Computed values

With DFT-PBEsol, we obtain for germanium nitride (P63/m) (β-Si3N4 structure, (0001)[-12-10] shear, other stress components relaxed) a true shear stress (at 21% shear strain) of 12.2 GPa, a true shear stress (at 22.8% shear strain) of 12.8 GPa and a true shear stress (at 23.2% shear strain) of 12.7 GPa.

With r2SCAN+rVV10, we obtain for a surface O atom (bonded to 4 Zn; 0.2 Å below the adsorbate-free surface's top heavy atom; one of 2 alike) beside reacted MoO2Cl2 (split into ClMoO2 (on O and Zn) and Cl (on Zn)) on bare w-ZnO(10-10) (coverage = 0.75/nm2) (remark: other products may be lower) a shortest bond length O-Zn of 1.93 Å and a longest bond length O-Zn of 2.06 Å.

Calculations on gaseous Al(tBu)Cl2 (name: (tert-butyl)dichloroaluminium) with binary-encounter-Bethe (BEB) theory on G0W0 levels//ωB97X-D3(BJ) (remark: not checked against measurements) yield an electron energy at the peak of the ionization cross section of 69 eV.

Calculations on the reaction Ir(cod)(Cp)* → Ir(cyclo[CCHCHCHCH])(cod)* + H* on Ir(211) precovered with 1.6 (Cp) per nm² (1.82 nm² cell, cod: 1,5-cyclooctadiene) with optB88-vdW//rev-vdW-DF2 (remark: the same calculation in rev-vdW-DF2 missed its lab check on clean surfaces' barriers; the barrier may be far too high, as the path may not begin at the reactant's lowest pose; any barrier to entering the layer is left out) yield an energy of the transition state relative to the gas-phase reactant of -2.10 eV.

With PBEsol on rescaled r2SCAN geometries, we obtain for Cl trapped at a vacancy of Ru in RuTi (Pm-3m) (Cl next to 4 Ti and 1 Ru, including the vacancy's formation, Cl taken from HCl with release of H2, removed Ru referred to the pure element) (remark: not checked against measurements) a solution energy (without zero-point energy) of 3.80 eV and a solution energy (with zero-point energy from r2SCAN) of 3.80 eV.

Calculations on intact adsorbed MeSO3H on ZrO2(-111) (monoclinic, hydroxylated, bridging OH at 4.5 nm⁻²) (coverage = 0.75/nm2) with r2SCAN on r2SCAN+rVV10 geometries (remark: at best metastable, as a reacted form is lower; a bond of the surface opens) yield a shift of the vacuum level by the adsorbate (relative to the adsorbate-free surface) of 0.22 eV.

Calculations on HCOO* on CO-precovered Mo(110), 10.7 CO nm⁻² (periodic surface cell of 1.12 square nanometres) with rev-vdW-DF2 yield a net Bader charge on the adsorbate of -0.61 e, a work function change on adsorption of -0.30 eV and a highest harmonic wavenumber of the adsorbate of 3045 cm-1.

Calculations on an O atom (in C6H5CoO; bonded to C) of the adsorbed product of the step CoCp(CO)2 → Co(C5H5)(CO)* + CO* on bare Al(111) (coverage 0.91 per nm²) with r2SCAN ΔSCF on r2SCAN+rVV10 geometries (remark: its lab check passed, but had no case like this; the product may have lower forms) yield a core-level O 1s binding energy (from the Fermi level, calibrated to one measured line) of 532.42 eV.

Calculations on a Sb_Sn-Ga_Sn pair in rutile tin dioxide (P42/mnm) (charge +1, spin 1/2, about Cs symmetry, nucleus: Sn with 6 O at 2.00 to 2.18 Å, 2.18 Å from the atom with the most spin) with DFT-HSE06 (remark: the isotropic part lacks core polarization) yield a principal ¹¹⁹Sn hyperfine value (smallest in size) of 105 MHz, a principal ¹¹⁹Sn hyperfine value (middle in size) of 109 MHz and a principal ¹¹⁹Sn hyperfine value (largest in size) of 122 MHz.

With r2SCAN+rVV10, we obtain for polar orthorhombic Hf0.5Zr0.5O2 (space group Pca2_1) with 3.12% of the cations replaced by La and 3.12% by P (zero pressure, single Hf15Zr15LaPO64 SQS realization, uniform (no nucleation or domain walls) switching through the tetragonal phase) (remark: not checked against measurements) a switching barrier of 32.0 meV per formula unit, an energy of the reversed state relative to the start, with the dopants left in place of -6.8 meV per formula unit and a spontaneous polarization (half the charge switched along c) of 41.4 μC/cm².

Calculations on the reaction (CH3)3CNH2* → (CH3)3CNH* + H* on Al-terminated Al3Ta(110) precovered with 17.2 Al per nm² (1.4 nm² cell) with rev-vdW-DF2 yield a N-H distance in the transition state (breaking bond) of 1.60 Å, a magnitude of the transition state's imaginary frequency (rigid slab) of 825 cm-1, a net Bader charge on the adsorbate in the transition state of -1.04 e and a zero-point correction to the forward barrier of -0.26 eV.

With r2SCAN with semicore states, we obtain for an O atom (bonded to 3 In and 1 Zn at 2.02 to 2.26 Å) in In-Ga-Zn oxide (amorphous, 3:1:1 metal atomic ratio) (no defects, quench #7) (remark: such values missed their lab check; a learned potential made the glass) a quadrupole coupling C_Q of ¹⁷O of 2.15 MHz.

With HSE06-D3(BJ)//r2SCAN+rVV10 with a CCSD(T) cluster correction, we obtain for the etch step (*O)SiF3 + HCl(g) + NH3(g) → *OH + NH3(g) + SiClF3(g) (HCl breaking the last Si-O back bond, with NH3 as the proton's relay; once the site has reacted with 1 HF) on (0001) face of alpha-quartz SiO2 bearing 9.7 geminal silanols per square nanometer (lateral cell size: 1.44 nm²) (remark: not checked against measurements; a proton is already shared or passed in the adsorbed state) a co-adsorption energy of both molecules before reaction (negative if bound) of -1.19 eV.

With HSE06 ΔSCF on r2SCAN+rVV10 geometries, we obtain for a C atom (bonded to H and 2 O) of intact adsorbed HCOOH on (-111)-oriented monoclinic HfO2 with a hydroxylated surface holding 2.3 terminal OH, 2.3 bridged OH and 2.3 H2O per square nanometre (coverage = 0.76/nm2) (remark: not checked against measurements; at best metastable, as a reacted form is lower; less sure, as electrons probably drifted into a level that the hole pulls down) a core-level C 1s binding-energy shift (relative to C bonded to H and 2 O in gaseous HCOOH) of -1.51 eV.

Calculations on the reaction Si2Cl6* → 2 SiCl3* on Si-terminated tetragonal MoSi2(112) precovered with 3.2 N(CH3)2 per nm² (periodic surface cell of 1.24 square nanometres) with RPBE//rev-vdW-DF2 (remark: the clean surface's value is doubtful; DFT didn't follow the whole path; further bonds break past the saddle) yield an energy of the transition state less that on the clean surface, both relative to the gas of 2.82 eV.

With HSE06-D3(BJ)//r2SCAN+rVV10, we obtain for the etch reaction CoO(s) + 2 HCl(g) + CO(g) → CoCl2(CO)(g) + H2O(g) of bulk CoO crystal (Fm-3m) (remark: only r2SCAN+rVV10 has a lab check's verdict; another spin state is close in energy) an overall reaction energy per atom removed of 0.50 eV.